Calculated properties

compound & case & functional & remark & result \\
\hline
amorphous SiC:H with a hydrogen content of 42 at.% (simulation cell Si$_{40}$C$_{44}$H$_{60}$) & one CH4 molecule, most favorable site in one cell, center to nearest glass atom 1.65 Å before insertion, shortest contact after insertion 1.92 Å for H–H, no thermal motion & r²SCAN+rVV10 & the glass is a bond-switching model & guest harm. vib. freq. (highest, glass fixed) 3190 cm-1; guest harm. vib. freq. (2nd highest, glass fixed) 3160 cm-1; 3rd largest harmonic wavenumber of the guest species with the host immobilized 3130 cm-1; 4th largest harmonic wavenumber of the guest species with the host immobilized 3010 cm-1; 5th largest harmonic wavenumber of the guest species with the host immobilized 1550 cm-1; 6th largest harmonic wavenumber of the guest species with the host immobilized 1540 cm-1 \\
vanadium on B's site in free-standing monolayer h-BN & - & HSE06 hybrid DFT & depends on the cell's size; a hybrid suits the metal reservoir poorly; not checked against measurements & formation energy in the neutral charge state (chemical potentials from bcc V and α-B) 3.87 eV \\